First-principles data

Formula & System & Theory & Remark & ¹⁷O quadrupolar coupling constant C_Q [MHz] \\
\hline
a-InZnO (In:Zn = 2:1) & O atom (bonded to 3 In and 1 Zn at 2.01 to 2.22 Å), melt-quench model no. 5, without defects & r2SCAN with semicore states & such values missed their lab check; a learned potential made the glass; the sign means little, as η is near 1 & -1.83 \\
amorphous multicomponent oxide with In, Ga and Zn cations in a mole ratio of 2:1:3 & O atom (bonded to 2 In and 2 Zn at 1.96 to 2.37 Å), melt-quench model no. 3, without defects & LAK on r2SCAN geometries & such values missed their lab check; a learned potential made the glass & 2.38 \\